Simulation summary

Boltzmann transport with scattering in proportion to the density of states (r2SCAN's bands fitted to HSE06's, with spin-orbit coupling) run on CeBa3Se7 [Imm2], temperature: 300, bands: hse06, doping: 19 finished: n-type Seebeck coefficient S (10¹⁹ cm⁻³, 300 K, DOS-proportional scattering) = -459 uV/K, Seebeck coefficient at room temperature and a hole concentration of 10¹⁹ cm⁻³ (scattering rate proportional to the DOS) = 352 uV/K
HSE06+D3 run on As2SeS2 [R-3m] finished: atomic volume = 20.1 Å3/atom
Boltzmann equation in r2SCAN run on CuMg2InSe4 [I-42m], temperature: 300 finished: Tr(κL)/3 at room temperature from DFT (r2SCAN) and the Boltzmann transport equation = 6.67 W m⁻¹ K⁻¹, smallest principal value of the lattice thermal conductivity tensor at room temperature calculated with the r²SCAN functional = 5.84 W m⁻¹ K⁻¹, lattice thermal conductivity anisotropy κ_max/κ_min at room temperature (r2SCAN) = 1.21, mean fractional phonon linewidth ⟨Γ/ω⟩ at room temperature from r²SCAN = 1.5 %, coherence fraction κC/(κP + κC) at room temperature from r2SCAN BTE calculations = 2.00 %
vdW-DF-cx run on TaAl5 [P4/nmm] finished: magnetization M = 0.00 μ_B/atom
r2SCAN+U run on MoCu2O5 [C2/m] (remark: with a line 91% as strong at 769 cm⁻¹) finished: position of the strongest IR band = 884 cm-1
r²SCAN run on Sn3Y10Te3 [P-62m] finished: shear modulus μ = 39 GPa, elastic modulus (E) = 97 GPa
r2SCAN+rVV10 run on Mg4TeSe2S [P63/mmc] finished: magnetization M = 0.00 μ_B/atom
phonons at Γ and the response to a field (r2SCAN) run on HfCu2Tl2S4 [C2/m] finished: static dielectric constant εs (AMSET input) = 36.9, effective POP energy = 21 meV